Simulation summary

compound & symmetry & case & functional & remark & result \\
\hline
Ir$_{2}$RhTa$_{3}$Zr$_{6}$ & Cmmm & - & BEEF-vdW & - & V/N 19.2 A^3/atom \\
ordered HgSe$_{0.75}$S$_{0.25}$ & Amm2 & -1.5% uniaxial strain along [010] & Stillinger-Weber (force field) & without LO-TO splitting & ω$_{max}$(Γ) 344 cm^-1 \\
AlInS$_{4}$Zn & I$\bar{4}$ & - & r2SCAN & - & computed bandgap energy 2.82 eV \\
AuInPd$_{4}$ & C2/m & at 3 GPa & vdW-DF-cx & - & mean density of states in a window of roughly ±0.2 eV centred on E$_{F}$ 0.476 states/eV per atom \\